Simulation summary

ordered La₃GeSe₀.₅S₁.₅ (C2/m, no. 12) was studied in r²SCAN+rVV10, where its elastic constant C11 equals 163 GPa, its elastic constant C12 equals 26.8 GPa, its elastic constant C13 equals 28.5 GPa, its elastic constant C22 equals 128 GPa, its elastic constant C23 equals 67.9 GPa and its elastic constant C33 equals 119 GPa. Within r²SCAN+rVV10, SnTe₂ (Pbca, no. 61) is found to have an elastic constant C11 of 31.9 GPa, an elastic constant C12 of 31.2 GPa, an elastic constant C13 of 31.0 GPa, an elastic constant C22 of 35.7 GPa, an elastic constant C23 of 33.9 GPa and an elastic constant C33 of 34.9 GPa. Within r2SCAN meta-GGA, CrFe5Al6 (Cmmm) is found to have an elastic constant C44 of 109 GPa, an elastic constant C55 of 110 GPa and an elastic constant C66 of 146 GPa. Sr₂Ca₃Pt₂ (C2/m, no. 12) was studied in r2SCAN meta-GGA, where its elastic constant C44 equals 23.4 GPa, its elastic constant C55 equals 14.0 GPa, its elastic constant C66 equals 22.4 GPa, its elastic constant C15 equals -1.3 GPa, its elastic constant C25 equals -1.4 GPa and its elastic constant C35 equals 8.8 GPa. Within r2SCAN meta-GGA, K₂S₂O₈ (P1̄, no. 2) is found to have an elastic constant C44 of 12.3 GPa, an elastic constant C55 of 13.9 GPa, an elastic constant C66 of 17.4 GPa, an elastic constant C14 of -1.4 GPa, an elastic constant C15 of -5.0 GPa and an elastic constant C16 of -0.9 GPa. Within r2SCAN meta-GGA, YRh3In2 (P-3m1) is found to have an elastic constant C11 of 242 GPa, an elastic constant C12 of 109 GPa, an elastic constant C13 of 100 GPa, an elastic constant C33 of 245 GPa, an elastic constant C44 of 53.2 GPa and an elastic constant C14 of 12.6 GPa. Within r2SCAN meta-GGA, Zr6Ga2C (P21/c) is found to have an elastic constant C46 of 1.3 GPa. Sc₄C₂SbS (P6̄m2, no. 187) was studied in r2SCAN meta-GGA, where its elastic constant C11 equals 229 GPa, its elastic constant C12 equals 70.4 GPa, its elastic constant C13 equals 57.0 GPa, its elastic constant C33 equals 231 GPa and its elastic constant C44 equals 72.0 GPa. CuAuAl₂O₄ (P6̄m2, no. 187) was studied in r2SCAN meta-GGA, where its elastic constant C11 equals 325 GPa, its elastic constant C12 equals 94.6 GPa, its elastic constant C13 equals 97.2 GPa, its elastic constant C33 equals 547 GPa and its elastic constant C44 equals 37.7 GPa. Within r2SCAN meta-GGA, AgZnCr₄S₈ (F4̄3m, no. 216) is found to have an elastic constant C11 of 116 GPa, an elastic constant C12 of 77.7 GPa and an elastic constant C44 of 29.4 GPa. PdSiF₆ (R3̄, no. 148) was studied in r2SCAN meta-GGA, where its elastic constant C11 equals 75.6 GPa, its elastic constant C12 equals 0.8 GPa, its elastic constant C13 equals 33.7 GPa, its elastic constant C33 equals 93.4 GPa, its elastic constant C44 equals 54.5 GPa and its elastic constant C14 equals -25.4 GPa. SrSbO₃ (P2₁/c, no. 14) was studied in r2SCAN meta-GGA, where its elastic constant C44 equals 64.5 GPa, its elastic constant C55 equals 55.5 GPa, its elastic constant C66 equals 65.8 GPa, its elastic constant C15 equals -0.7 GPa, its elastic constant C25 equals 7.3 GPa and its elastic constant C35 equals -9.0 GPa. Within r²SCAN+rVV10, PtSbS₄ (C2/m, no. 12) is found to have an elastic constant C46 of 0.0 GPa. Within r2SCAN meta-GGA, NiIr2Ga3 (P4/mmm) is found to have an elastic constant C11 of 328 GPa, an elastic constant C12 of 146 GPa, an elastic constant C13 of 195 GPa, an elastic constant C33 of 243 GPa, an elastic constant C44 of 84.5 GPa and an elastic constant C66 of 78.9 GPa. Fe₂Pd₃Pt (Cmcm, no. 63) was studied in r2SCAN meta-GGA (remark: elastically unstable), where its elastic constant C11 equals 229 GPa, its elastic constant C12 equals 182 GPa, its elastic constant C13 equals 126 GPa, its elastic constant C22 equals 305 GPa, its elastic constant C23 equals 128 GPa and its elastic constant C33 equals 302 GPa. Within r2SCAN meta-GGA, Ba₆RhIn₂ (P2₁/c, no. 14) is found to have an elastic constant C11 of 22.0 GPa, an elastic constant C12 of 11.4 GPa, an elastic constant C13 of 11.9 GPa, an elastic constant C22 of 16.4 GPa, an elastic constant C23 of 10.5 GPa and an elastic constant C33 of 25.0 GPa.